First-principles data

| compound | symmetry | case | theory | remark | result |
|---|---|---|---|---|---|
| gas-phase protolysis Rh(cod)Cp + HBr → Rh(cod)Br + CpH | - | cod: 1,5-cyclooctadiene | PW6B95-D3(BJ)//ωB97X-D3(BJ) | the same calculation in ωB97M-V missed its lab check on activation energies; the saddle lies below the separated products | activation enthalpy at 298 K (from separated reactants, singlet path) 51.2 kJ/mol |
| hexagonal La2O3 | - | (Y_La–Y_La) defect complex, charge +1, spin 1/2, about Cs symmetry, nucleus: O with 1 O at 2.36 Å, 2 Y at 2.56 Å and 4 La at 2.64 to 3.08 Å, with the most spin | DD-PBE0 on HSE06 geometries | - | isotropic ¹⁷O hyperfine coupling a -53.0 MHz; axial ¹⁷O hyperfine coupling b (A∥ = a + 2b) -91.3 MHz; quadrupole coupling eQVzz/h of ¹⁷O -10.6 MHz; net spin on the atom (in its Voronoi cell) 0.611 electrons |
| single Pd adatom at an A step (with a square microfacet) of Ru(0001) | - | - | r²SCAN+rVV10 | this method missed its lab check on barriers; the slab's magnetism may be an artefact | hopping barrier on the upper terrace 0.196 eV; hopping barrier along the step's foot 0.568 eV; barrier for descending the step by a hop, from its upper edge 0.700 eV; Ehrlich-Schwoebel barrier by a hop (descent saddle less terrace saddle) 0.491 eV |
| 4H-SiC(000-1) surface with each topmost C atom terminated by one H atom | - | etch step H2O2(g) → H2O (near the surface, with no covalent bond to it) + O (on the site's neighbour Si and a further C), with the surface's Si-C parted (the first reaction of H2O2 near the C-Si back bond of (*Si)3CH), cell area 0.98 nm² | transition-state theory on r²SCAN+rVV10 | this method missed its lab check on barriers; a structure isn't fully relaxed; another bond may react more easily; on the hexagonally stacked one of this polytype's two terraces | log10 of the rate of crossing the barrier in s⁻¹ (from the gas at 1 Torr, per free site, 25 °C) -22.4; log10 of the rate of crossing the barrier in s⁻¹ (from the gas at 1 Torr, per free site, 250 °C) -11.7; log10 of the rate of crossing the barrier in s⁻¹ (from the gas at 1 Torr, per free site, 600 °C) -5.8; log10 of the rate constant of crossing the barrier in s⁻¹ (from the adsorbed state, 25 °C) -16.7; log10 of the rate constant of crossing the barrier in s⁻¹ (from the adsorbed state, 250 °C) -4.7 |
| diamond-cubic Ge | Fd-3m, cubic | Cu_Ge | r2SCAN | the spin is unsure | unpaired electrons (charge 0) 1; local moment on the Cu atom (charge 0, in its PAW sphere) 0.13 μB |
| a-In–Ga–Zn–O with cation ratio In:Ga:Zn = 3:1:1 | - | In atom (bonded to 6 O; to 5 O without the defect; 3.85 Å from the defect) at interstitial H (charge +1; as a hydroxyl; nearest metals In at 2.3 Å, In at 2.6 Å, In at 2.7 Å, In at 2.9 Å and In at 3.3 Å) | r2SCAN | such values missed their lab check, which had only other elements; a learned potential made the glass; includes a lasting rearrangement of the glass | quadrupole coupling C_Q of ¹¹⁵In -197 MHz; field-gradient asymmetry η 0.79 |
| SiIN(CH3)2* → N(CH3)2* + SiI* on the Mo/Si-terminated tetragonal MoSi2(110) surface | - | - | RPBE//rev-vdW-DF2 | not checked against measurements; an adsorbate has partly split | reaction energy (each species adsorbed separately) 0.14 eV |
| clean anatase TiO2(101) | - | surface Ti atom (bonded to 5 O, and to I of the adsorbate; 0.8 Å below the adsorbate-free surface's top heavy atom) beside reacted SiH2I2 (split into H2ISi (on O and Ti) and I (on Ti)), θ = 0.86 nm⁻² | HSE06 ΔSCF on r²SCAN+rVV10 geometries | its lab check passed, but had no case like this; other products may be lower; less sure, as electrons probably drifted into a level that the hole pulls down; less sure for a transition metal in a compound | core-level Ti 2p3/2 binding-energy shift (relative to the substrate's own line) -0.29 eV |
| polar orthorhombic (Pca21) ZrO2 with Al on 3.12% of the cation sites and H on 1.56% of the anion sites | - | stress-free, one quasi-random Zr31AlO63H cell, uniform polarization reversal with oxygen crossing the cation planes, through Pbcm | PBEsol | not checked against measurements | switching barrier 131.6 meV per formula unit; energy of the reversed state relative to the start, with the dopants left in place 15.8 meV per formula unit; spontaneous polarization (half the charge switched along c) 69.1 μC/cm² |
| α-cristobalite SiO2(101) surface with 4.9 single silanol groups per nm² | - | O atom (bonded to C and Al) of intact adsorbed Al(OEt)3, θ = 0.61 nm⁻² | r²SCAN ΔSCF on r²SCAN+rVV10 geometries | its lab check passed, but had no case like this | core-level O 1s binding energy (from the vacuum level of the adsorbate-free surface, calibrated to one measured line) 536.58 eV; core-level O 1s binding-energy shift (relative to the substrate's own line) -1.39 eV; initial-state part of the O 1s shift (relative to the substrate's own line) -1.50 eV; final-state (screening) part of the O 1s shift (relative to the substrate's own line) 0.11 eV |
| a single Au adatom on monolayer WS2 | - | - | r²SCAN+rVV10 | - | distance to the nearest S atom (at its lowest site) 2.32 Å; height above the clean surface's outermost atom (at its lowest site) 2.29 Å; Bader charge (at its lowest site) -0.08 e; magnitude of its Hirshfeld spin moment (at its lowest site) 0.68 μB |
| ring adsorbate cyclo[CCHCHCHCHCH] on TiSi2 (C54)(131) (Si/Ti-terminated, a < b < c) | - | - | optB88-vdW//rev-vdW-DF2 | the same calculation in rev-vdW-DF2 missed its lab check | formation energy (against CH4(g) and H2(g)) 5.23 eV |